Calculated properties

| Compound | Symmetry | System | Functional | Result |
|---|---|---|---|---|
| Ta4Au | Fmmm | - | r2SCAN meta-GGA | maximum distance from Au to its first-shell neighbors 3.446 Å |
| stannite-type CuMn₂InSe₄ | - | +1% strain applied along the [110] axis | MACE-MPA-0 (machine-learned potential) | volume per atom 25.7 Å^3/atom |
| Al6 As2 Bi1 N3 | Cm, monoclinic | - | PET-MAD-S 1.6 (machine-learned potential) | volume per atom 17.3 Å^3/atom |
| Eu3 Mg4 Y1 | P4/mmm, tetragonal | - | r2SCAN meta-GGA | theoretical band gap 0.00 eV |